According to DFT (r2SCAN), Ru-99 Moessbauer spectrometry of Ga₅Ru₆Sb (Immm) has an average isomer shift relative to Ru metal of -0.64 mm/s.
At the DFT (r2SCAN) level, Ru-99 Moessbauer spectrometry of Ru₃MgLa₂Sr₂O₁₂ (P2₁/c) shows an average isomer shift relative to Ru metal of -0.32 mm/s.
According to DFT (r2SCAN), the 99Ru Mössbauer spectrum of Sc4TaRu5 (P4/mmm) has an average isomer shift relative to Ru metal of -0.09 mm/s.
According to DFT (r2SCAN), the 99Ru Mössbauer spectrum of URu6P4 (P-6m2) has an average isomer shift relative to Ru metal of -0.43 mm/s.
At the DFT (r2SCAN) level, the 99Ru Mössbauer spectrum of ZrNb4Ru5 (P4/mmm) shows an average isomer shift relative to Ru metal of 0.02 mm/s.
At the DFT (r2SCAN) level, Ru-99 Moessbauer spectrometry of Ru₅Ta₄Sc (P4/mmm) shows an average isomer shift relative to Ru metal of -0.03 mm/s.
At the DFT (r2SCAN) level, Ru-99 Moessbauer spectrometry of Ru₄Sr₅O₁₅ (P-3c1) shows an average isomer shift relative to Ru metal of 0.03 mm/s.
At the DFT (r2SCAN) level, the 99Ru Mössbauer spectrum of Zr6Ru5Cu (Immm) shows an average isomer shift relative to Ru metal of 0.02 mm/s.
According to DFT (r2SCAN), the 99Ru Mössbauer spectrum of MnFeRuGa (Cm) has an average isomer shift relative to Ru metal of -0.27 mm/s.
At the DFT (r2SCAN) level, Ru-99 Moessbauer spectrometry of RhRu₂ (Cm) shows an average isomer shift relative to Ru metal of -0.01 mm/s.
According to DFT (r2SCAN), Ru-99 Moessbauer spectrometry of Ru₄Ca₃SrO₁₂ (Pm) has an average isomer shift relative to Ru metal of -0.32 mm/s.
According to DFT (r2SCAN), Ru-99 Moessbauer spectrometry of SnRu₅Y₂B₂ (P4/mbm) has an average isomer shift relative to Ru metal of -0.34 mm/s.